Task: estimate the optB88-vdW//r2SCAN+rVV10 result for the reaction O-[C3H9Si]* + Hf(OiPr)4 → O-Hf(OiPr)3* + [C3H9Si]OiPr (Hf(OiPr)4 = tetraisopropoxohafnium) at a full inhibitor layer of (dimethylamino)trimethylsilane (bound by SiMe3(NMe2) + H* → SiC3H9* + C2H7N; 2.5 per nm²), less one molecule per cell, on amorphous HfO2 with 6.7×10¹⁴ OH/cm² (supercell area of 1.19 nm²) (remark: not checked against measurements; one patch of a glass that a learned potential made).
Answer: reaction energy (from the separated reactants to the adsorbed products) -2.20 eV and reaction energy (from the separated reactants to the separated products) -1.27 eV